DFT results

We ran r2SCAN+rVV10 on a tantalum arsenide (103) [I41md]/zinc metatitanate (10-14) [R-3] stack and found that its shortest distance across is 2.02 Å and its interface dipole is 0.471 eV.
We ran r2SCAN+rVV10 on a Zr3O(0001) [R-3c]/GST124(0001) [R-3m] stack and found that its shortest distance across is 2.76 Å and its interface dipole is 0.0718 eV.
We ran r2SCAN+rVV10 on a NbIr3(100) [Pm-3m]/magnesium telluride (11-20) [P63mc] stack and found that its shortest distance across is 2.63 Å and its interface dipole is 1.04 eV.
We ran r2SCAN+rVV10 on a nickel disilicide (111) [Fm-3m]/aluminum fluoride (10-11) [R-3c] stack and found that its shortest distance across is 1.80 Å and its interface dipole is -2.52 eV.
We ran r2SCAN+rVV10 on a V3Ge(110) [Pm-3n]/AlInP2(100) [P-4m2] [zincblende (110)] stack and found that its shortest distance across is 2.27 Å and its interface dipole is -0.892 eV.
We ran r2SCAN+rVV10 on an iron platinum (100) [P4/mmm]/dicopper tin trisulfide (010) [Cc] stack and found that its shortest distance across is 2.25 Å and its interface dipole is -0.864 eV.
We ran r2SCAN+rVV10 on a lanthanum(100) [Fm-3m]/CZTS(100) [I-4] stack and found that its shortest distance across is 2.81 Å.
When a manganese antimonide (10-10) [P63/mmc]/Ga2AsP(112) [P-4m2] [zincblende (110)] stack is calculated with r2SCAN+rVV10, the shortest distance across is 2.62 Å and the interface dipole is 0.0411 eV.
We ran r2SCAN+rVV10 on a tantalum(100) [Im-3m]/Bi2TeO6(010) [Cmce] stack and found that its shortest distance across is 1.97 Å and its interface dipole is -2.15 eV.
We ran r2SCAN+rVV10 on a titanium aluminum carbide 312 (0001) [P63/mmc]/strontium orthotitanate (001) [I4/mmm] stack and found that its shortest distance across is 2.04 Å and its interface dipole is 3.79 eV.
When an aluminum(110) [Fm-3m]/Ag2ZnSiS4(010) [Pc] stack is calculated with r2SCAN+rVV10, the shortest distance across is 2.36 Å and the interface dipole is -0.764 eV.
We ran r2SCAN+rVV10 on a molybdenum phosphide (10-10) [P-6m2]/MgSe2(100) [Pa-3] stack and found that its shortest distance across is 2.40 Å and its interface dipole is 0.792 eV.
When a nickel germanide (101) [Pnma]/Sr4P2O(110) [I4/mmm] stack is calculated with r2SCAN+rVV10, the shortest distance across is 2.44 Å and the interface dipole is 2.97 eV.
When a LaRh2(100) [Fd-3m]/barium titanate (11-20) [R3m] stack is calculated with r2SCAN+rVV10, the shortest distance across is 2.28 Å and the interface dipole is -0.919 eV.
When a ZrRu(100) [Pm-3m]/Zr3GeO8(001) [I-42m] stack is calculated with r2SCAN+rVV10, the shortest distance across is 2.16 Å and the interface dipole is 0.487 eV.
When a sodium(110) [Im-3m]/gadolinium aluminate (100) [Pnma] stack is calculated with r2SCAN+rVV10, the shortest distance across is 2.37 Å and the interface dipole is 0.0712 eV.